Computed values

HSE06-D3(BJ)//r2SCAN+rVV10 with a ωB97M-V cluster correction run on (101)-oriented α-cristobalite SiO₂ with 4.9 single surface silanol groups per square nanometer, etch step (*O)SiF3 + H2O(g) + H2O(g) → *OH + H2O(g) + SiF3(OH)(g) (H2O breaking the last Si-O back bond, with a second H2O as the proton's relay; once the site has reacted with 2 HF), cell area 1.63 nm² (remark: r2SCAN+rVV10 missed its lab check on barriers; a higher saddle may lie on the way; the saddle covers only a later part of the step; the saddle covers only part of the step) finished: backward barrier from the surface-bound products = 0.73 eV